DFT results

HSE06 ΔSCF on r2SCAN+rVV10 geometries gives a surface Ga atom (bonded to 5 O; 1.7 Å below the adsorbate-free surface's top heavy atom) beside reacted AlCl3 (split into AlCl2 (on Ga and O) and Cl (on Ga)) on bare (010) β-Ga2O3 (surface coverage 0.73 nm⁻²) (remark: its lab check passed, but had no case like this; the surface is metastable, as it has a lower form; its calibration, in a metal, may not carry over; other products may be lower) a Ga 2p3/2 binding energy (referenced to the vacuum level of the adsorbate-free surface, calibrated to one measured line) of 1123.81 eV.
r2SCAN ΔSCF on r2SCAN+rVV10 geometries predicts that a surface Ga atom (bonded to 3 N, and to Cl of the adsorbate; 1.6 Å below the adsorbate-free surface's top heavy atom) beside reacted HfCl4 (turned into Cl4FHf (with F from the slab, on F and Ga)) on GaN(10-10), with one F on each top Ga and one H on each top N (coverage 1.01 per nm²) (remark: its lab check passed, but had no case like this; its calibration, in a metal, may not carry over; other products may be lower) has a Ga 2p3/2 binding energy (referenced to the vacuum level of the adsorbate-free surface, calibrated to one measured line) of 1124.12 eV.